r2SCAN+rVV10 predicts that ScOs2Si2 [I4/mmm] has a max ν_NQR(⁴⁵Sc) of 4.47 MHz.
r2SCAN+rVV10 gives Y2ScSi2 [P4/mbm] a max ν_NQR(⁴⁵Sc) of 3.00 MHz.
r2SCAN+rVV10 predicts that ScRhGe [Pnma] has a max ν_NQR(⁴⁵Sc) of 1.89 MHz.